Relaxed structures from a DFT study of interstitial Al at the Si core of the Lomer edge dislocation in SiC (F-43m)

They can include metastable forms and reference structures, such as a clean host or a free molecule. Learned potentials proposed many of the starting structures, and made any amorphous part.

The defect in the dipole's cell (AlC280Si280, charge -1), relaxed in r2SCAN:
561
Lattice="15.3561 -15.482 -1.5404 15.3562 15.482 1.5401 0 0 12.3218" pbc="T T T"
Si 15.302 -13.824 0.003
C 13.908 -12.652 0.005
C 16.954 -12.73 0.005
Si 15.742 -9.393 0.004
Si 18.822 -9.448 0.005
Si 12.735 -9.312 0.004
Si 9.73 -9.199 0.004
C 20.436 -8.37 0.004
C 14.273 -8.256 0.004
C 17.31 -8.304 0.007
C 8.191 -8.185 0.003
C 11.27 -8.197 0.003
Si 6.653 -5.149 0.004
Si 9.727 -5.144 0.003
Si 12.731 -5.054 0.003
Si 15.733 -4.986 0.005
Si 18.825 -4.957 0.005
Si 21.967 -4.89 0.005
Si 25.119 -4.885 0.005
C 8.191 -4.162 0.001
C 5.168 -4.068 0.01
C 11.194 -4.037 0.001
C 14.169 -3.901 0.005
C 17.222 -3.863 0.005
C 20.343 -3.797 0.005
C 26.741 -3.794 0.005
C 23.541 -3.698 0.005
Si 7.007 -1.041 0.022
Si 9.322 -1.007 0
Si 4.159 -0.69 0.015
Si 12.199 -0.662 0.003
Si 1.11 -0.59 0.003
Si 15.258 -0.58 0.004
Si 18.362 -0.516 0.005
Si 28.721 -0.519 0.004
Si 21.553 -0.366 0.005
Si 25.531 -0.366 0.005
C 5.831 0.316 0.069
C 15.049 -14.912 1.545
Si 14.067 -11.562 1.544
Si 17.113 -11.636 1.544
C 18.753 -10.567 1.547
C 15.658 -10.487 1.545
C 12.674 -10.368 1.544
Si 8.193 -7.171 1.544
Si 11.273 -7.175 1.544
Si 14.284 -7.186 1.544
Si 17.324 -7.195 1.546
Si 20.441 -7.221 1.545
Si 23.546 -7.22 1.544
C 6.647 -6.168 1.544
C 9.738 -6.163 1.544
C 12.776 -6.105 1.544
C 15.79 -6.08 1.545
C 18.873 -6.084 1.546
C 21.991 -6.046 1.545
Si 8.192 -3.166 1.548
Si 5.241 -3.024 1.547
Si 11.12 -2.994 1.544
Si 14.043 -2.814 1.544
Si 17.102 -2.76 1.545
Si 20.26 -2.671 1.545
Si 26.824 -2.67 1.545
Si 23.542 -2.542 1.545
C 9.598 -2.024 1.544
C 3.904 -1.783 1.548
C 12.451 -1.747 1.544
C 15.473 -1.668 1.544
C 18.566 -1.613 1.545
C 28.517 -1.615 1.545
C 21.774 -1.482 1.545
C 25.31 -1.482 1.545
Si 6.179 1.394 1.54
Si 10.149 1.447 1.543
Si 3.029 1.585 1.54
Si 13.34 1.603 1.544
Si 16.428 1.664 1.545
Si 19.445 1.76 1.545
Si 27.643 1.759 1.544
Si 22.257 2.087 1.545
Si 24.833 2.087 1.545
C 8.225 2.404 1.543
C 4.756 2.646 1.546
C 11.616 2.664 1.544
C 14.778 2.761 1.545
C 17.825 2.833 1.545
C 20.706 3.052 1.545
C 26.384 3.052 1.545
C 23.545 3.325 1.545
Si 6.629 5.917 1.54
Si 9.77 5.945 1.545
Si 12.917 6.046 1.545
Si 15.993 6.088 1.544
Si 19.002 6.169 1.544
Si 22.008 6.283 1.544
C 8.192 7.098 1.545
C 11.311 7.136 1.547
C 14.426 7.181 1.545
C 17.461 7.22 1.544
C 20.468 7.282 1.544
Si 18.989 10.406 1.548
Si 12.909 10.536 1.546
Si 15.989 10.485 1.549
C 14.506 11.618 1.547
C 6.766 -2.068 1.555
C 17.545 11.555 1.553
Si 15.291 -13.828 3.086
C 13.902 -12.651 3.085
C 16.943 -12.731 3.086
Si 18.826 -9.452 3.087
Si 15.742 -9.393 3.085
Si 12.735 -9.311 3.085
Si 9.731 -9.199 3.085
C 20.44 -8.372 3.089
C 14.273 -8.256 3.085
C 17.313 -8.306 3.086
C 8.192 -8.185 3.085
C 11.271 -8.197 3.085
Si 6.654 -5.152 3.085
Si 9.73 -5.148 3.087
Si 12.732 -5.056 3.085
Si 15.733 -4.986 3.084
Si 18.826 -4.956 3.085
Si 21.968 -4.889 3.085
Si 25.12 -4.885 3.084
C 8.194 -4.168 3.09
C 5.168 -4.073 3.081
C 11.196 -4.039 3.087
C 14.17 -3.901 3.083
C 17.222 -3.863 3.084
C 20.344 -3.797 3.085
C 26.742 -3.794 3.084
C 23.542 -3.698 3.085
Si 7.022 -1.045 3.083
Si 9.331 -1.015 3.088
Si 4.141 -0.708 3.082
Si 12.203 -0.667 3.084
Si 1.104 -0.596 3.084
Si 15.259 -0.581 3.085
Si 18.363 -0.516 3.085
Si 28.72 -0.52 3.085
Si 21.554 -0.366 3.085
Si 25.531 -0.366 3.085
C 5.859 0.354 3.092
C 10.491 0.39 3.083
C 2.773 0.498 3.085
C 13.591 0.52 3.085
C 16.677 0.577 3.085
C 19.769 0.673 3.085
C 27.317 0.672 3.085
C 22.726 1.07 3.085
C 24.361 1.07 3.085
Si 8.209 3.561 3.09
Si 4.896 3.747 3.083
Si 11.49 3.77 3.083
Si 14.624 3.854 3.084
Si 17.669 3.922 3.085
Si 20.616 4.105 3.085
Si 26.477 4.105 3.085
Si 23.547 4.292 3.085
C 6.601 4.758 3.09
C 9.8 4.789 3.086
C 12.991 4.93 3.084
C 16.08 4.997 3.084
C 19.063 5.114 3.084
C 22.019 5.276 3.085
C 25.075 5.276 3.085
Si 11.308 8.286 3.081
Si 14.41 8.29 3.083
Si 17.445 8.286 3.084
Si 20.465 8.303 3.084
C 9.743 9.442 3.084
C 12.868 9.412 3.082
C 15.939 9.392 3.084
C 18.952 9.358 3.084
Si 17.673 12.645 3.086
Si 14.625 12.72 3.084
C 16.251 13.802 3.084
C 15.022 -14.917 4.624
Si 14.062 -11.562 4.626
Si 17.103 -11.639 4.628
C 18.753 -10.568 4.626
C 15.653 -10.485 4.625
C 12.672 -10.367 4.625
Si 8.192 -7.171 4.626
Si 11.272 -7.175 4.627
Si 14.283 -7.185 4.626
Si 17.324 -7.193 4.625
Si 20.442 -7.219 4.627
C 6.646 -6.167 4.627
C 9.738 -6.164 4.628
C 12.774 -6.102 4.628
C 15.788 -6.078 4.625
C 18.872 -6.083 4.625
C 21.993 -6.045 4.625
Si 8.19 -3.154 4.628
Si 5.226 -3.032 4.615
Si 11.118 -2.988 4.628
Si 14.047 -2.816 4.622
Si 17.104 -2.76 4.624
Si 20.261 -2.671 4.625
Si 26.821 -2.671 4.624
Si 23.541 -2.542 4.625
C 6.745 -2.065 4.609
C 9.599 -2.01 4.636
C 3.867 -1.814 4.6
C 12.461 -1.752 4.622
C 15.478 -1.67 4.624
C 18.569 -1.614 4.625
C 28.508 -1.618 4.624
C 21.775 -1.483 4.625
C 25.307 -1.483 4.625
Si 6.11 1.372 4.639
Si 10.188 1.451 4.625
Si 3 1.572 4.629
Si 13.356 1.601 4.627
Si 16.436 1.663 4.626
Si 19.449 1.759 4.625
Si 27.638 1.758 4.626
Si 22.257 2.088 4.625
Si 24.832 2.087 4.625
C 4.736 2.643 4.629
C 11.641 2.671 4.625
C 14.789 2.762 4.625
C 17.831 2.833 4.625
C 20.708 3.053 4.625
C 26.382 3.053 4.625
C 23.545 3.325 4.625
Si 6.635 5.916 4.632
Si 9.794 5.97 4.612
Si 12.927 6.051 4.62
Si 15.998 6.09 4.624
Si 19.004 6.169 4.625
Si 22.01 6.283 4.625
C 8.199 7.1 4.626
C 11.326 7.149 4.616
C 14.433 7.184 4.622
C 17.464 7.221 4.624
C 20.469 7.282 4.625
Si 18.988 10.403 4.622
Si 12.909 10.534 4.622
Si 15.988 10.482 4.62
C 14.506 11.617 4.622
C 17.544 11.552 4.617
C 8.275 2.423 4.665
Si 6.973 -1.046 6.138
Si 4.052 -0.761 6.133
C 5.667 0.245 6.091
C 9.869 4.848 6.145
Si 15.265 -13.83 6.167
C 13.885 -12.651 6.165
C 16.894 -12.731 6.166
Si 15.742 -9.392 6.166
Si 18.824 -9.447 6.165
Si 12.734 -9.312 6.166
Si 9.73 -9.199 6.166
C 20.442 -8.37 6.166
C 14.272 -8.256 6.166
C 17.311 -8.303 6.163
C 8.192 -8.185 6.166
C 11.27 -8.198 6.167
Si 6.651 -5.148 6.166
Si 9.724 -5.143 6.167
Si 12.726 -5.05 6.169
Si 15.732 -4.985 6.165
Si 18.825 -4.955 6.165
Si 21.969 -4.889 6.166
Si 25.12 -4.885 6.165
C 8.188 -4.16 6.167
C 5.168 -4.061 6.164
C 11.187 -4.029 6.172
C 14.167 -3.898 6.165
C 17.221 -3.862 6.165
C 20.344 -3.797 6.165
C 26.74 -3.795 6.165
C 23.542 -3.698 6.165
Si 9.308 -0.951 6.173
Si 12.227 -0.668 6.156
Si 1.07 -0.605 6.165
Si 15.272 -0.582 6.164
Si 18.368 -0.517 6.165
Si 28.706 -0.522 6.165
Si 21.555 -0.366 6.165
Si 25.527 -0.367 6.165
C 10.56 0.395 6.152
C 2.712 0.479 6.162
C 13.621 0.516 6.165
C 16.691 0.574 6.165
C 19.775 0.672 6.165
C 27.305 0.671 6.165
C 22.726 1.07 6.165
C 24.359 1.07 6.165
Si 8.336 3.646 6.157
Si 4.885 3.728 6.177
Si 11.547 3.781 6.162
Si 14.649 3.856 6.166
Si 17.68 3.922 6.166
Si 20.62 4.105 6.166
Si 26.475 4.105 6.166
Si 23.547 4.292 6.166
C 6.626 4.741 6.186
C 13.024 4.945 6.161
C 16.096 5.002 6.164
C 19.07 5.115 6.165
C 22.021 5.277 6.165
C 25.074 5.277 6.165
Si 8.195 8.265 6.166
Si 11.313 8.288 6.161
Si 14.413 8.291 6.162
Si 17.448 8.288 6.165
Si 20.465 8.304 6.166
C 9.747 9.443 6.164
C 12.871 9.412 6.162
C 15.942 9.395 6.162
C 18.954 9.363 6.165
Si 17.649 12.627 6.152
Si 14.615 12.715 6.163
C 16.234 13.794 6.162
C 15.019 -14.917 7.707
Si 14.061 -11.563 7.706
Si 17.101 -11.638 7.707
C 18.746 -10.557 7.696
C 15.651 -10.485 7.706
C 12.671 -10.367 7.706
Si 8.19 -7.17 7.706
Si 11.27 -7.174 7.706
Si 14.282 -7.185 7.706
Si 17.324 -7.194 7.705
Si 20.441 -7.219 7.705
C 6.644 -6.164 7.706
C 9.734 -6.162 7.706
C 12.773 -6.103 7.706
C 15.788 -6.078 7.706
C 18.872 -6.083 7.705
C 21.993 -6.045 7.706
Si 8.18 -3.146 7.703
Si 5.224 -3.016 7.703
Si 11.1 -2.967 7.706
Si 14.042 -2.813 7.706
Si 17.103 -2.76 7.706
Si 20.261 -2.672 7.706
Si 26.818 -2.672 7.706
Si 23.541 -2.542 7.706
C 6.755 -2.046 7.697
C 9.567 -1.98 7.707
C 3.852 -1.813 7.698
C 12.452 -1.743 7.706
C 15.477 -1.67 7.706
C 18.569 -1.614 7.706
C 28.502 -1.619 7.706
C 21.775 -1.483 7.706
C 25.304 -1.484 7.706
Si 7.965 1.055 7.722
Si 5.749 1.187 7.716
Si 10.399 1.496 7.705
Si 2.925 1.564 7.71
Si 13.426 1.608 7.706
Si 16.46 1.664 7.706
Si 19.458 1.759 7.706
Si 27.629 1.757 7.706
Si 22.259 2.088 7.706
Si 24.83 2.087 7.706
C 4.607 2.628 7.705
C 8.8 2.654 7.709
C 11.802 2.686 7.705
C 14.845 2.764 7.706
C 17.85 2.833 7.706
C 20.713 3.054 7.706
C 26.377 3.054 7.706
C 23.545 3.326 7.706
Si 6.643 5.918 7.712
Si 9.807 5.978 7.706
Si 12.937 6.054 7.705
Si 16.003 6.091 7.706
Si 19.006 6.17 7.706
Si 22.01 6.283 7.706
C 8.206 7.104 7.706
C 11.335 7.153 7.704
C 14.44 7.188 7.705
C 17.468 7.223 7.706
C 20.47 7.283 7.706
Si 18.987 10.408 7.705
Si 12.907 10.533 7.705
Si 15.985 10.482 7.703
C 14.502 11.615 7.704
C 17.54 11.553 7.699
Si 15.292 -13.824 9.245
C 13.899 -12.652 9.246
C 16.935 -12.734 9.245
Si 18.823 -9.452 9.244
Si 15.741 -9.393 9.246
Si 12.734 -9.312 9.246
Si 9.729 -9.199 9.246
C 20.44 -8.372 9.242
C 14.272 -8.256 9.246
C 17.311 -8.305 9.246
C 8.191 -8.185 9.246
C 11.269 -8.198 9.246
Si 6.65 -5.144 9.246
Si 9.722 -5.139 9.244
Si 12.725 -5.049 9.243
Si 15.731 -4.985 9.246
Si 18.824 -4.956 9.246
Si 21.968 -4.89 9.246
Si 25.119 -4.885 9.247
C 8.185 -4.154 9.243
C 5.168 -4.056 9.246
C 11.185 -4.027 9.24
C 14.166 -3.898 9.246
C 17.221 -3.862 9.246
C 20.343 -3.797 9.246
C 26.74 -3.795 9.247
C 23.541 -3.699 9.246
Si 9.299 -0.943 9.237
Si 1.072 -0.599 9.249
Si 15.271 -0.581 9.247
Si 18.368 -0.517 9.246
Si 28.706 -0.521 9.247
Si 21.554 -0.366 9.246
Si 25.527 -0.366 9.246
C 2.706 0.48 9.25
C 13.621 0.517 9.246
C 16.691 0.574 9.246
C 19.775 0.672 9.246
C 27.304 0.67 9.246
C 22.726 1.07 9.246
C 24.358 1.07 9.246
Si 14.652 3.856 9.245
Si 17.681 3.922 9.246
Si 20.62 4.105 9.246
Si 26.474 4.105 9.246
Si 23.547 4.292 9.246
C 6.632 4.739 9.232
C 13.03 4.948 9.25
C 16.098 5.003 9.247
C 19.07 5.116 9.246
C 22.021 5.277 9.246
C 25.074 5.276 9.246
Si 8.196 8.265 9.247
Si 11.313 8.289 9.249
Si 14.414 8.293 9.247
Si 17.448 8.29 9.247
Si 20.464 8.306 9.246
C 9.747 9.443 9.247
C 12.871 9.412 9.247
C 15.942 9.397 9.247
C 18.954 9.366 9.246
Si 17.644 12.628 9.242
Si 14.61 12.714 9.246
C 16.223 13.79 9.246
Si 6.946 -1.045 9.265
Si 4.049 -0.761 9.271
Si 12.224 -0.664 9.255
C 5.631 0.2 9.262
C 10.557 0.401 9.259
Si 8.366 3.65 9.271
Si 4.871 3.723 9.257
Si 11.554 3.784 9.251
C 9.882 4.861 9.262
C 8.36 2.439 10.747
C 15.049 -14.912 10.786
Si 14.066 -11.562 10.785
Si 17.112 -11.636 10.783
C 18.747 -10.557 10.793
C 15.655 -10.487 10.786
C 12.673 -10.368 10.786
Si 8.191 -7.17 10.785
Si 11.27 -7.173 10.785
Si 14.282 -7.185 10.785
Si 17.324 -7.195 10.786
Si 20.44 -7.221 10.784
Si 23.547 -7.219 10.786
C 6.644 -6.164 10.785
C 9.735 -6.161 10.783
C 12.773 -6.102 10.783
C 15.788 -6.079 10.786
C 18.872 -6.084 10.786
C 21.991 -6.046 10.786
Si 8.185 -3.146 10.784
Si 5.223 -3.024 10.796
Si 11.113 -2.982 10.782
Si 14.044 -2.815 10.788
Si 17.103 -2.76 10.787
Si 20.26 -2.672 10.786
Si 26.821 -2.67 10.787
Si 23.541 -2.542 10.787
C 6.744 -2.059 10.806
C 9.593 -2.003 10.774
C 3.864 -1.809 10.815
C 12.458 -1.75 10.789
C 15.477 -1.67 10.787
C 18.569 -1.614 10.787
C 28.508 -1.618 10.787
C 21.774 -1.483 10.786
C 25.306 -1.483 10.787
Al 6.212 1.409 10.771
Si 10.186 1.478 10.785
Si 3.025 1.593 10.781
Si 13.358 1.606 10.785
Si 16.437 1.663 10.786
Si 19.449 1.759 10.786
Si 27.638 1.758 10.786
Si 22.257 2.087 10.786
Si 24.831 2.087 10.786
C 4.683 2.676 10.783
C 11.657 2.673 10.787
C 14.794 2.762 10.786
C 17.832 2.833 10.786
C 20.708 3.052 10.786
C 26.381 3.052 10.786
C 23.545 3.325 10.786
Si 6.638 5.913 10.78
Si 9.801 5.974 10.8
Si 12.931 6.054 10.792
Si 16 6.091 10.788
Si 19.004 6.17 10.786
Si 22.009 6.283 10.786
C 8.202 7.102 10.786
C 11.33 7.153 10.797
C 14.436 7.187 10.79
C 17.466 7.223 10.787
C 20.469 7.283 10.786
Si 18.988 10.412 10.787
Si 12.907 10.533 10.789
Si 15.987 10.485 10.789
C 14.502 11.616 10.789
C 17.542 11.558 10.791
C 10.489 0.395 12.325
C 2.772 0.501 12.325
C 13.591 0.52 12.326
C 16.677 0.577 12.327
C 19.769 0.673 12.327
C 27.316 0.672 12.327
C 22.726 1.07 12.326
C 24.361 1.07 12.327
Si 8.232 3.561 12.308
Si 4.883 3.739 12.308
Si 11.496 3.773 12.327
Si 14.626 3.855 12.326
Si 17.67 3.922 12.326
Si 20.616 4.105 12.326
Si 26.476 4.105 12.326
Si 23.546 4.291 12.326
C 6.605 4.754 12.317
C 9.811 4.799 12.331
C 12.996 4.933 12.328
C 16.082 4.998 12.327
C 19.063 5.114 12.326
C 22.019 5.275 12.326
C 25.074 5.276 12.326
Si 11.309 8.287 12.333
Si 14.411 8.292 12.33
Si 17.447 8.289 12.327
Si 20.464 8.305 12.326
C 9.744 9.442 12.328
C 12.869 9.413 12.331
C 15.941 9.397 12.33
C 18.954 9.365 12.327
Si 17.653 12.634 12.341
Si 14.617 12.718 12.329
C 16.233 13.796 12.33
